Relaxed structures from a DFT study of Tc on Al's site in AlN (P63mc)

They can include metastable forms, forms that only their symmetry keeps from distorting, and reference structures, such as a clean host or a free molecule. Many lattices were held, and may come from another functional. Learned potentials proposed many of the starting structures, and made any amorphous part.

A supercell with the defect (79 Al, 80 N and 1 Tc atoms, charge +1, net moment 1 μB), relaxed in HSE06:
160
Lattice="-12.4285 0 0 6.2142 -5.3817 9.9579 -1.5536 13.4542 0" pbc="T T T"
Al -12.434 1.795 0.001
Al -6.21 1.794 0
Al -3.106 1.797 0.003
Al -7.761 4.473 -0.001
Al -4.657 4.481 0.002
Al -1.556 4.481 0
Al -3.107 7.173 0.001
Al -3.11 12.562 0.001
N -10.89 -0.881 1.894
N -7.766 -0.902 1.9
N -4.652 -0.888 1.897
N -1.556 -0.892 1.901
N -9.322 1.789 1.899
N -6.209 1.788 1.903
N -3.105 1.798 1.904
N -0.007 1.796 1.902
N -10.879 4.47 1.898
N -7.759 4.467 1.901
N -4.657 4.481 1.905
N -1.554 4.484 1.903
N -9.302 7.077 1.872
N -6.209 7.172 1.905
N -3.104 7.176 1.905
N 0.005 7.176 1.902
N -10.978 9.928 1.88
N -7.68 9.898 1.872
N -4.652 9.871 1.896
N -1.57 9.874 1.895
Tc -9.373 8.994 2.26
Al -10.884 0.912 2.491
Al -7.765 0.906 2.489
Al -4.652 0.905 2.496
Al -1.557 0.899 2.496
Al -9.32 3.58 2.49
Al -6.204 3.578 2.496
Al -3.105 3.587 2.498
Al -0.008 3.582 2.495
Al -10.902 6.239 2.505
Al -7.724 6.236 2.514
Al -4.651 6.27 2.496
Al -1.559 6.27 2.494
Al -6.163 8.954 2.514
Al -3.112 8.969 2.493
Al -0.074 8.95 2.514
Al -10.896 11.739 2.513
Al -7.749 11.704 2.505
Al -4.657 11.664 2.491
Al -1.562 11.669 2.491
N -9.327 8.973 4.332
N -9.326 -1.785 4.392
N -6.214 -1.787 4.388
N -3.108 -1.795 4.39
N -0.001 -1.792 4.39
N -7.768 0.897 4.388
N -4.657 0.899 4.399
N -1.557 0.899 4.399
N 1.552 0.899 4.39
N -9.321 3.587 4.389
N -6.211 3.588 4.399
N -3.107 3.589 4.403
N -0.003 3.59 4.398
N -7.764 6.276 4.396
N -4.66 6.276 4.399
N -1.553 6.277 4.396
N 1.55 6.276 4.387
N -6.211 8.968 4.396
N -3.109 8.971 4.391
N -0.009 8.97 4.392
Al -7.768 -0.892 4.986
Al -4.656 -0.896 4.984
Al -1.555 -0.897 4.98
Al 1.544 -0.89 4.988
Al -9.322 1.793 4.98
Al -6.215 1.792 4.98
Al -3.106 1.796 4.992
Al 0 1.793 4.981
Al -7.769 4.479 4.984
Al -4.658 4.482 4.992
Al -1.556 4.483 4.991
Al 1.555 4.479 4.982
Al -9.326 7.171 4.961
Al -6.212 7.174 4.988
Al -3.107 7.178 4.981
Al -0.002 7.174 4.985
Al -7.767 9.873 4.961
Al -4.658 9.87 4.988
Al -1.562 9.872 4.988
Al 1.544 9.873 4.97
N -6.222 -3.591 6.861
N -3.108 -3.587 6.883
N 0 -3.588 6.883
N 3.111 -3.59 6.864
N -7.769 -0.898 6.88
N -4.662 -0.901 6.88
N -1.553 -0.901 6.879
N 1.553 -0.898 6.883
N -6.218 1.791 6.88
N -3.107 1.798 6.907
N 0.004 1.791 6.879
N 3.107 1.792 6.88
N -7.771 4.486 6.88
N -4.657 4.483 6.908
N -1.558 4.482 6.905
N 1.556 4.487 6.878
N -9.322 7.183 6.862
N -6.217 7.178 6.882
N -3.107 7.18 6.88
N 0.002 7.177 6.879
Al -6.218 -1.798 7.464
Al -3.107 -1.794 7.471
Al 0.001 -1.794 7.472
Al 3.107 -1.795 7.468
Al -7.771 0.895 7.47
Al -4.67 0.89 7.463
Al -1.543 0.889 7.462
Al 1.557 0.895 7.471
Al -6.226 3.582 7.46
Al -3.106 3.587 7.487
Al 0.01 3.583 7.461
Al 3.106 3.585 7.467
Al -7.772 6.282 7.463
Al -4.662 6.292 7.461
Al -1.552 6.29 7.463
Al 1.557 6.282 7.464
Al -6.219 8.975 7.463
Al -3.107 8.974 7.472
Al 0.003 8.973 7.466
Al 3.106 8.971 7.468
N -4.666 -4.476 9.364
N -1.553 -4.481 9.373
N 1.558 -4.48 9.365
N 4.659 -4.484 9.366
N -6.219 -1.797 9.365
N -3.106 -1.792 9.372
N 0.005 -1.796 9.371
N 3.108 -1.795 9.367
N -4.672 0.888 9.364
N -1.54 0.887 9.362
N 1.557 0.894 9.373
N 4.659 0.895 9.372
N -6.229 3.584 9.363
N 0.013 3.581 9.36
N 3.106 3.585 9.367
N -7.772 6.282 9.365
N -4.665 6.296 9.364
N -1.551 6.293 9.363
N 1.555 6.28 9.366
N -3.11 3.589 9.466
Al -3.105 1.741 9.913
Al -4.707 4.512 9.893
Al -1.509 4.509 9.915
Al -3.109 -3.587 9.956
Al -4.667 -0.91 9.954
Al -6.221 1.789 9.954
Al 0.008 1.788 9.957
Al 1.561 4.486 9.952
Al 4.647 4.489 9.95
Al -6.226 7.19 9.95
Al -3.106 7.184 9.954
Al 0.008 7.186 9.953
